[r²SCAN on HSE06 geometries] alpha-Al2O3 in R-3c, N_{O}, charge +2, spin 1/2, about C1 symmetry, nucleus: Al with 5 O at 1.75 to 2.08 Å and 1 N at 2.06 Å, 2.06 Å from the atom with the most spin: ²⁷Al quadrupolar coupling constant = 5.53 MHz, spin density integrated over the atom's Voronoi cell = 0.006 electrons
[r²SCAN on HSE06 geometries] aluminum nitride AlN, C_{N}-H_{i} complex, charge +1, spin 1/2, about Cs symmetry, nucleus: Al with 3 N at 1.84 to 1.85 Å and 1 C at 2.22 Å, 2.22 Å from the atom with the most spin: ²⁷Al quadrupolar coupling constant = 20.2 MHz, spin density integrated over the atom's Voronoi cell = 0.048 electrons